First-principles data

With PBE, we obtain for an isolated sheet of Bi3SbTe6 an electron affinity of 4.34 eV.